Calculated properties

Compound	Theory	Remark	Thermochemical onset at 0 K [eV]
gas-phase ion-pair formation e⁻ + B(CH2Ph)Cl2 → B(CH2Ph)Cl⁺ (rearranged) + Cl⁻ + e⁻	B2GP-PLYP-D3(BJ)//ωB97X-D3(BJ)	not checked against measurements	7.85